Computed values

r2SCAN+rVV10 run on C8H6N6O5 (P-1) finished: C44 = 8.5 GPa, C55 = 6.2 GPa, C66 = 3.4 GPa, C14 = -0.4 GPa, C15 = -0.6 GPa, C16 = 0.0 GPa